Calculated properties

compound; space group; case; theory; remark; e²Qq/h of ¹¹⁵In [MHz]; local spin population from Voronoi analysis [electrons]
bixbyite In2O3; Ia-3; Mg on In's site next to Zn on In's site, charge -1, spin 1/2, on the In site with 6 O at a mean 2.18 Å and the In site with 6 O at a mean 2.19 Å, about C1 symmetry, nucleus: In with 6 O at 2.15 to 2.20 Å, 2.17 Å from the atom with the most spin; PBEsol on HSE06 geometries; this charge is never the stable one; -107; -0.007